Simulation summary

We ran r2SCAN+rVV10 on a Rh_{Ni} center in CaF2-type nickel disilicide (1-in-8 replacement) and found that its density of states within about 0.4 eV of the Fermi level is 0.245 states/eV per atom.

When WTiV2O8 (Cmmm) is calculated with MS0, the density of states within about 0.4 eV of the Fermi level is 0.247 states/eV per atom, the spin polarisation near the Fermi level is 72.89 % and the largest spin moment on one atom is 1.686 μB.

We ran TM on an Y_{Hf} center in Hf-V-Mn compound HfVMn4 (F-43m, #216) (1-in-4 replacement) (remark: doubtful) and found that its density of states within about 0.4 eV of the Fermi level is 1.250 states/eV per atom, its spin polarisation near the Fermi level is 16.07 %, its net spin moment of the cell is 11.71 μB and its largest spin moment on one atom is 1.038 μB.

When an As_{S} center (next to 3 Mo) in TiMo3S2Se6 (Cm, #8) (1-in-4 replacement) is calculated with BEEF-vdW, the density of states within about 0.4 eV of the Fermi level is 0.470 states/eV per atom.

When an Y_{In} center in blue gold (AuIn2) (1-in-16 replacement) is calculated with DFT-HSE06, the density of states within about 0.4 eV of the Fermi level is 0.306 states/eV per atom.

When a Cu_{Al} center (next to 6 Al and 8 Ru) in Ru-Al compound Ru2Al3 (I4/mmm, #139) (1-in-15 replacement) is calculated with r2SCAN+rVV10, the density of states within about 0.4 eV of the Fermi level is 0.332 states/eV per atom.

When a neutral Ti vacancy in TiSi (Cmmm) (32-atom cell) is calculated with vdW-DF-cx, the density of states within about 0.4 eV of the Fermi level is 0.644 states/eV per atom.

When a neutral Ag-on-In antisite in Au8Ag3In2 (Cmmm) (26-atom cell) is calculated with DFT-PBEsol, the density of states within about 0.4 eV of the Fermi level is 0.295 states/eV per atom.

When W5Mo5Ge6 (P1) is calculated with r2SCAN+SOC, the density of states within about 0.4 eV of the Fermi level is 0.601 states/eV per atom.

We ran DFT-r2SCAN on Ta4IrCo (P4/mcc) and found that its density of states within about 0.4 eV of the Fermi level is 0.820 states/eV per atom.

When Ti3Ta3Ge4 (titanium tantalum germanide) (Amm2, #38) is calculated with DFT-r2SCAN, the density of states within about 0.4 eV of the Fermi level is 0.360 states/eV per atom.

When Y4InSe3 (yttrium indium selenide) (I4/mmm, #139) is calculated with r2SCAN+SOC, the density of states within about 0.4 eV of the Fermi level is 0.299 states/eV per atom.

When a S_{Te} center in PdTeI (P4_2/mmc, #131) (1-in-8 replacement) is calculated with optB86b-vdW (remark: doubtful), the density of states within about 0.4 eV of the Fermi level is 0.470 states/eV per atom.

When a neutral F interstitial in Cu2MnGeSe4 (Pmn21) (32-atom cell) is calculated with DFT-PBEsol (remark: doubtful: the moment doesn't fit the electron count, so bands are partly filled on this k-mesh), the density of states within about 0.4 eV of the Fermi level is 0.209 states/eV per atom, the spin polarisation near the Fermi level is 8.12 %, the net spin moment of the cell is 18.86 μB and the largest spin moment on one atom is 4.077 μB.

When a neutral V_{Ge} center (site 4 of 7) in SnGe11 (tin germanide) (R3, #146) (periodic cell with 48 atoms) is calculated with DFT-HSE06, the density of states within about 0.4 eV of the Fermi level is 0.125 states/eV per atom.

We ran DFT-HSE06 on an O_{N} center (next to 1 B) in La2YNi2B2N3 (I4/mmm, #139) (1-in-15 replacement) and found that its density of states within about 0.4 eV of the Fermi level is 0.289 states/eV per atom.

When Cu substituting for Ag in Y2RuAgC (P4/mmm) (1 in 6) is calculated with DFT-PBEsol, the density of states within about 0.4 eV of the Fermi level is 0.460 states/eV per atom.

We ran DFT-HSE06 on a neutral C interstitial in Nb3Ru5Co2Ag2 (Pm) (24-atom cell) and found that its density of states within about 0.4 eV of the Fermi level is 0.433 states/eV per atom, its spin polarisation near the Fermi level is -3.17 %, its net spin moment of the cell is 4.849 μB and its largest spin moment on one atom is 1.907 μB.

We ran DFT-r2SCAN on Hf2Ta2GaSi (hafnium tantalum gallium silicide) (C2, #5) and found that its density of states within about 0.4 eV of the Fermi level is 0.444 states/eV per atom, its shear modulus (Hill average) is 118.8 GPa, its Young's modulus (Hill average) is 290.3 GPa, its energy of mixing from HfTaGa and HfTaSi in the Ima2 structure is -1.397 meV/atom, its Poisson's ratio (Hill average) is 0.222 and its longitudinal speed of sound in a polycrystal is 5.079 km/s.

When a Mo_{Ti} center (14-fold site) in Ti6BSb2 (P-62m, #189) (1-in-18 replacement) is calculated with r2SCAN+D3(BJ)-ATM+SOC, the density of states within about 0.4 eV of the Fermi level is 0.731 states/eV per atom.

We ran r2SCAN+SOC on YRhPdIn (F-43m) and found that its density of states within about 0.4 eV of the Fermi level is 0.597 states/eV per atom.

When TaNb2MoS8 (tantalum niobium molybdenum sulfide) (P-6m2, #187) is calculated with HSE06+D3(BJ), the density of states within about 0.4 eV of the Fermi level is 0.184 states/eV per atom, the spin polarisation near the Fermi level is -64.41 % and the largest spin moment on one atom is 0.617 μB.

When a Ni_{Cu} center (site 4 of 4) in Co-Cu compound CoCu (P3m1, #156) (doped with 6.25% nickel) is calculated with vdW-DF-cx, the density of states within about 0.4 eV of the Fermi level is 0.787 states/eV per atom, the spin polarisation near the Fermi level is -50.09 %, the net spin moment of the cell is 25.26 μB and the largest spin moment on one atom is 1.603 μB.

We ran DFT-r2SCAN on a neutral V_{Rh} center in Ti-Rh compound Ti5Rh3 (P6_3/mcm, #193) (periodic cell with 32 atoms) and found that its density of states within about 0.4 eV of the Fermi level is 1.168 states/eV per atom.

When a neutral V_{S} center (site 1 of 4) in NbMoS2Se2 (Pm, #6) (periodic cell with 24 atoms) is calculated with DFT-HSE06, the density of states within about 0.4 eV of the Fermi level is 0.309 states/eV per atom.

We ran TM on a neutral V_{Zr} center (4-fold site) in Zr6PtGe2 (zirconium platinum germanide) (P31m, #157) (periodic cell with 27 atoms) and found that its density of states within about 0.4 eV of the Fermi level is 0.954 states/eV per atom.

We ran DFT-PBEsol on a neutral La vacancy in MgLa2YN (P4/mmm) (30-atom cell) and found that its density of states within about 0.4 eV of the Fermi level is 0.838 states/eV per atom.

When thallium cobalt trichloride (TlCoCl3) (P6_3/mmc, #194) is calculated with DFT-PBEsol, the density of states within about 0.4 eV of the Fermi level is 0.703 states/eV per atom, the spin polarisation near the Fermi level is -70.32 % and the largest spin moment on one atom is 2.431 μB.

We ran DFT-PBEsol on Cu substituting for Ni in L12 Ni3Sn (Pm-3m) (1 in 24) and found that its density of states within about 0.4 eV of the Fermi level is 0.679 states/eV per atom.

When In2BiTe (R-3m) is calculated with DFT-PBEsol, the density of states within about 0.4 eV of the Fermi level is 0.409 states/eV per atom.

When the Au-Cu compound Au4Cu3 (I4/mmm, #139) is calculated with DFT (LDA), the density of states within about 0.4 eV of the Fermi level is 0.256 states/eV per atom.

We ran r2SCAN+rVV10 on a neutral Pd vacancy (next to 4 Nb and 8 Pd) in NbPd6Zn (P4/mmm) (32-atom cell) and found that its density of states within about 0.4 eV of the Fermi level is 0.444 states/eV per atom.